Computed values

* Y3Ru2Au in P4/mmm: PET-OMat-S (machine-learned potential) enthalpy of formation -0.52 eV/atom
* BaPdGa in P4/nmm: optB88-vdW (remark: doubtful: it includes the strain energy of another functional's geometry) enthalpy of formation -0.63 eV/atom